## Si4C (I41/amd), (101) surface, 10.4 Å film
HSE12s results
workfunction: 5.2 eV

## ScOsGe (P-62m), (10-10) surface, 6.0 Å film
HSE06 results
workfunction: 4.1 eV

## tetragonal Fe<sub>4</sub>ZrSi<sub>2</sub>(001) (P4<sub>2</sub>/mnm, tetragonal), slab thickness = 9.2 Å
HSE06 results
workfunction: 4.5 eV

## Ti6Al2O, (0001) film, about 9 Å thick (on the ordered crystal's own axes), with Sn for the outermost Ti
HSE06 results
workfunction: 4.2 eV

## tetragonal AlGa<sub>2</sub>CuSr(100) (I-4m2, tetragonal), slab thickness = 4.2 Å
MS-B86bl results
workfunction: 3.1 eV

## ordered WSe<sub>0.5</sub>Te<sub>1.5</sub>, Te<sub>Se</sub><sup>0</sup> defect in a sheet, 36 atoms per supercell
N12 results
remark: doubtful
workfunction: 4.0 eV

## BaIn2Ir4Sn4 (I-42m), (001) surface, 9.6 Å film
r2SCAN results
workfunction: 4.5 eV

## monoclinic Nb<sub>2</sub>SnPtS<sub>8</sub> (Pm, monoclinic), isolated sheet, 1L
mBEEF results
workfunction: 6.1 eV